DFT results

## amorphous HfO2 film surface with an areal OH density of 6.7/nm², tetrakis(dimethylamido)hafnium adsorbed on a full inhibitor layer of 1-octanethiol (bound by OctSH + OH* → C8H17S* + H2O; 4.2 per nm²), less one molecule per cell,, cell footprint 1.19 nm², gas pressure set to 10 Pa
transition-state theory on optB88-vdW//r2SCAN+rVV10 results
remark: not checked against measurements; one patch of a glass that a learned potential made; with estimated vibrations
log10 θ_eq of the intact molecule at 250 °C, neglecting reactions: -5.8

## amorphous SiO2 surface with an OH density of 4.1 nm⁻² and chemisorbed O-Co(C5H5)* formed when cobaltocene reacts at O-H* and releases CpH, reaction Co(C5H5)* + H2 → CoH* + CpH, 1.45 nm² periodic slab model
r2SCAN+rVV10 results
remark: one patch of a glass that a learned potential made; the precursor's own reaction is doubtful; the slab has a lower form
q_Bader of the reacting Co atom at the transition state: 0.86 e

## bare TiN(100), reaction [C5H8N]* + Ru(tmm)(CO)3 → [C5H8N]Ru(tmm)(CO)2* + CO (Ru(tmm)(CO)3 = tricarbonyl(trimethylenemethane)ruthenium) at a full inhibitor layer of pentanenitrile (bound by BuCN → C5H8N* + ½ H2; 2.8 per nm²), less one molecule per cell,, 1.78 nm² cell, gas at 10 Pa
transition-state theory on rev-vdW-DF2//r2SCAN+rVV10 results
remark: not checked against measurements; a higher saddle may lie on the way; an unconfirmed saddle; with estimated vibrations
log10(net TOF / s⁻¹) at 150 °C, without competing reactions: -16.4
log10(net TOF / s⁻¹) at 250 °C, without competing reactions: -13.8
log10(net TOF / s⁻¹) at 350 °C, without competing reactions: -12.0